DFT results

We ran PBEsol on RuSi in Pm-3m (in shear on (110) along [1-10], other stresses relaxed) and found that its shear force per unit deformed area at 1.4% shear strain is 2.69 GPa, its shear force per unit deformed area at 3.5% shear strain is 6.74 GPa, its shear force per unit deformed area at 7% shear strain is 13.4 GPa and its shear force per unit deformed area at 10.5% shear strain is 18.2 GPa.
When Al(N(CH3)2)3 adsorbed on Al-terminated RuAl(100) precovered with 2.5 (Cp) per nm² (1.61 nm² cell) is calculated with r2SCAN+rVV10//rev-vdW-DF2 (remark: the same calculation in rev-vdW-DF2 missed its lab check on clean surfaces), the adsorbate binding energy (negative = attractive) is -1.02 eV and the E_ads − E_ads(clean surface), positive if weaker is 2.10 eV.
We ran HSE06-D3(BJ)//r2SCAN+rVV10 on the reaction Zr* + F* + Hdmae(g) → Zr(dmae)* + HF(g) (dmae = 2-dimethylaminoethoxide) at a top Zr atom (originally bonded to 6 F; already out on the surface, 6.4 Å from its lattice site) on fluorinated (-111) facet of m-ZrO2 carrying 18.0 F per square nanometre (in a rebuilt form of the surface, 1.33 nm² cell) (remark: not checked against measurements; the surface has many rebuilt forms, and lower ones may exist; the surface is metastable, as it has a lower form) and found that its reaction energy of the ligand uptake step is -0.95 eV.
We ran HISS + one-dimensional multiphonon theory with HSE06 coupling on the Zr–vacancy complex (Zr_Ga–V_Ga) in beta-Ga2O3 (on the Ga site with 4 O neighbours at a mean 1.84 Å and the Ga site with 6 O neighbours at a mean 2.00 Å, net spin 1 μB at charge -1 and 0 μB at charge -2, in a metastable form at charge -1 and -2) (remark: one charge is never the lowest (negative U); the host also self-traps holes; from an extrapolated curve; other routes probably dominate; such values missed their lab check badly, and real capture can be far faster) and found that its direct multiphonon hole capture cross-section at 300 K, charge state -2 is 1.5e-17 cm².
We ran HSE06 on r2SCAN geometries on an O atom (bonded to 4 Zn at 1.94 to 1.98 Å) in amorphous Ga-Zn-O with Ga:Zn = 1:5 (defect-free, quenched sample 4) (remark: such values missed their lab check; a learned potential made the glass) and found that its ¹⁷O C_Q is -1.90 MHz.
When an N atom (in C9H17N2Zr; bonded to 2 C and Zr, and to Hf of the surface; one of 2 alike) of the adsorbed product of the step O-H* + ZrCp(NMe2)3 → O-Zr(C5H5)(NMe2)2* + HNMe2 on hydroxylated monoclinic HfO2(001), with 7.6 bridging OH per nm² (coverage 0.95 per nm²) is calculated with r2SCAN ΔSCF on r2SCAN+rVV10 geometries (remark: not checked against measurements; the product may have lower forms), the nitrogen 1s core-level binding-energy shift relative to gas-phase CpZr(NMe2)3 N bonded to 2 C and Zr, averaged over 3 atoms is -0.08 eV, the initial-state part of the N 1s shift (relative to N bonded to 2 C and Zr in gaseous ZrCp(NMe2)3, a mean over 3 such atoms) is 1.00 eV and the final-state (screening) part of the N 1s shift (relative to N bonded to 2 C and Zr in gaseous ZrCp(NMe2)3, a mean over 3 such atoms) is -1.08 eV.
When N_As at the ESF on the (111) plane in GaAs in F-43m (charge 0) is calculated with HSE06 on r2SCAN geometries (VASP) (remark: not checked against measurements), the segregation energy at the site closest to the fault plane (negative = bound) is 0.015 eV and the segregation energy on the site near the fault that is lowest in r2SCAN but not in this method, negative if bound is 0.009 eV.
When a surface Ir atom (bonded to 9 Ir, and to Nb of the adsorbate; level with the adsorbate-free surface's top heavy atom) beside intact adsorbed NbCl5 on bare Ir(111) (coverage 0.98 per nm²) is calculated with PBEsol ΔSCF on r2SCAN+rVV10 geometries (remark: its lab check passed, but had no case like this), the Ir 4f7/2 core-level binding energy relative to E_F (calibrated against one experimental peak) is 60.51 eV and the Ir 4f7/2 binding energy shift relative to the substrate peak is -0.30 eV.
When ZnO in P63mc (wurtzite structure, in tension along [2-1-13], other stresses relaxed) is calculated with r2SCAN, the minimum acoustic wave modulus ρv_min² (17.5% strain in tension) is 13.4 GPa.
When a Cd substitutional on Al in α-Al2O3 (charge 0, spin 1/2, about C1 symmetry, nucleus: Cd with 6 O at 2.03 to 2.23 Å, part of the defect, 2.18 Å from the atom with the most spin) is calculated with HSE06, the N↑ − N↓ in the atom's Voronoi cell is 0.135 electrons, the s contribution to the site's PAW-sphere spin magnetisation is -0.018 electrons, the local p-channel spin population (PAW-sphere projection) is -0.018 electrons, the d contribution to the site's PAW-sphere spin magnetisation is 0.162 electrons and the f component of the site's PAW-sphere spin magnetisation is 0.001 electrons.
We ran r2SCAN on W interstitial in a-Ta3N5 (charge +2, Fermi level at mid-gap, mean over cells' lowest sites) (remark: not checked against measurements; a learned potential made the glass; charge or spin leaves the guest in some cells; the glass settled further in some cells) and found that its insertion energy relative to bulk W is -2.77 eV and its solution energy referenced to the isolated W atom is -10.69 eV.
We ran PBEsol ΔSCF on r2SCAN+rVV10 geometries on a C atom (bonded to 3 F and C; one of 2 alike) of intact adsorbed hexafluoroacetylacetone (enol) on uncovered (100) face of copper (coverage 0.99 per nm²) (remark: its lab check passed, but had no case like this) and found that its C 1s core-level binding energy relative to E_F (calibrated against one experimental peak) is 291.19 eV.